First-principles data

## As₂BeGe (Pna2₁, orthorhombic), interstitial hydrogen
r2SCAN+rVV10, against HSE06's band edges results
donor transition level below the conduction band minimum: 0.56 eV
acceptor level above the VBM: 0.53 eV
depth of the deepest CTL from the closest band edge: 0.53 eV
ΔE_form(H_i, q = +1) at the VBM: 1.68 eV

## calcium ferrite-type strontium scandate, interstitial sodium
r2SCAN, against HSE06's band edges results
donor transition level below the conduction band minimum: 0.26 eV
depth of the deepest CTL from the closest band edge: 0.26 eV

## Be₂MgSeTe₂ (P3m1, trigonal), interstitial hydrogen
r2SCAN+rVV10, against HSE06's band edges results
donor transition level below the conduction band minimum: 2.28 eV
acceptor level above the VBM: 0.48 eV
depth of the deepest CTL from the closest band edge: 0.48 eV
ΔE_form(H_i, q = +1) at the VBM: 1.45 eV

## CaO₃Sr₂ (Fddd, orthorhombic), interstitial ruthenium
r2SCAN, against HSE06's band edges results
donor transition level below the conduction band minimum: 1.44 eV
depth of the deepest CTL from the closest band edge: 2.40 eV
acceptor level above the VBM: 3.91 eV

## BiI₃MgTe (P3m1, trigonal), interstitial hydrogen
r2SCAN+rVV10, against HSE06's band edges results
donor transition level below the conduction band minimum: 0.95 eV
acceptor level above the VBM: 1.23 eV
depth of the deepest CTL from the closest band edge: 0.95 eV
ΔE_form(H_i, q = +1) at the VBM: 0.93 eV

## calcite-type aluminum orthoborate (R3̄c, rhombohedral), interstitial lithium
r2SCAN, against HSE06's band edges results
donor transition level below the conduction band minimum: 1.66 eV
acceptor level above the VBM: 7.58 eV
depth of the deepest CTL from the closest band edge: 1.66 eV

## Br₂ClRbSn (Pnma, orthorhombic), interstitial hydrogen
r2SCAN, against HSE06's band edges results
donor transition level below the conduction band minimum: 1.40 eV
acceptor level above the VBM: 0.32 eV
depth of the deepest CTL from the closest band edge: 0.32 eV
ΔE_form(H_i, q = +1) at the VBM: 1.13 eV

## strontium aluminum niobate (Fm3̄m, cubic), interstitial cobalt
r2SCAN, against HSE06's band edges results
donor transition level below the conduction band minimum: 0.84 eV
depth of the deepest CTL from the closest band edge: 2.01 eV

## Cl₆Nb₂Zr (P1̄, triclinic), interstitial hydrogen
r2SCAN+rVV10, against HSE06's band edges results
donor transition level below the conduction band minimum: 0.90 eV
acceptor level above the VBM: 1.34 eV
depth of the deepest CTL from the closest band edge: 0.53 eV
ΔE_form(H_i, q = +1) at the VBM: 0.21 eV

## ordered W₀.₇₅Mo₀.₂₅Se₀.₅S₁.₅ (P6₃/mmc, hexagonal), interstitial hydrogen
r2SCAN+rVV10, against HSE06's band edges results
donor transition level below the conduction band minimum: 0.54 eV
acceptor level above the VBM: 1.19 eV
depth of the deepest CTL from the closest band edge: 0.54 eV
ΔE_form(H_i, q = +1) at the VBM: 1.26 eV

## valentinite (antimony trioxide), interstitial nickel
r2SCAN, against HSE06's band edges results
donor transition level below the conduction band minimum: 1.00 eV
depth of the deepest CTL from the closest band edge: 1.17 eV

## Ba₂H₆Mg (R3̄m, rhombohedral), cesium-for-barium substitution
r2SCAN+rVV10, against HSE06's band edges results
donor transition level below the conduction band minimum: 2.19 eV
acceptor level above the VBM: 1.71 eV
depth of the deepest CTL from the closest band edge: 1.71 eV

## GaAl4Sb5 (Cmc21), interstitial H
r2SCAN+rVV10, against HSE06's band edges results
donor transition level below the conduction band minimum: 1.07 eV
acceptor level above the VBM: 0.37 eV
depth of the deepest CTL from the closest band edge: 0.37 eV
ΔE_form(H_i, q = +1) at the VBM: 1.57 eV

## AsI₃Mg₃ (P3̄m1, trigonal), interstitial hydrogen
r2SCAN+rVV10, against HSE06's band edges results
donor transition level below the conduction band minimum: 1.58 eV
acceptor level above the VBM: 1.20 eV
depth of the deepest CTL from the closest band edge: 1.20 eV
ΔE_form(H_i, q = +1) at the VBM: 0.71 eV

## ordered AlSb₀.₅As₀.₅ (P4̄m2, tetragonal), interstitial hydrogen
r2SCAN+rVV10, against HSE06's band edges results
donor transition level below the conduction band minimum: 0.77 eV
acceptor level above the VBM: 0.56 eV
depth of the deepest CTL from the closest band edge: 0.56 eV
ΔE_form(H_i, q = +1) at the VBM: 1.32 eV

## Sr3MgZnAs2Se2 (R3m), Se vacancy
r2SCAN+rVV10, against HSE06's band edges results
donor transition level below the conduction band minimum: 0.38 eV
depth of the deepest CTL from the closest band edge: 0.38 eV